Simulation summary

r2SCAN + Boltzmann transport with a constant mean free path predicts that simple cubic Sb (structure optimized with r2SCAN) (remark: this method missed its lab check; without dispersion, so weakly bound layers or chains may lie too far apart; the lattice has imaginary phonons at 295 K in one or more functionals; the bands' parts of the mean Hall coefficient nearly cancel, so unequal scattering could change even its sign) has an ordinary weak-field Hall coefficient at 295 K (negative if electron-like) of 0.194 ×10⁻¹⁰ m³/C.
r2SCAN ΔSCF gives the nearest metal to an H on metal at an O vacancy holding one H (charge +1) in amorphous ternary oxide containing indium and zinc in a mole ratio of 1 to 3 (remark: not checked against measurements; a learned potential made the glass; some sites aren't minima in HSE06; some sites include a lasting rearrangement of the glass) a scatter (1σ) of the core-level Zn 2p binding-energy shift (over 12 sites where that is Zn) of 0.25 eV.